DFT results

| crystal | case | method | remark | result |
|---|---|---|---|---|
| gaseous NiBr(NH2)⁺ | doublet, cation of: amidobromonickel | ωB97X-D3(BJ) | a ground state's spin is unsure | nickel–bromine distance 2.165 Å; nickel–nitrogen distance 1.929 Å; angle between the Ni–Br and Ni–N bonds 170 ° |
| gaseous NiBr2 | name: nickel dibromide | ωB97X-D3(BJ) | - | distance between the central Ni atom and a coordinating Br atom 2.201 Å; bond angle ∠(Br–Ni–Br) 180 ° |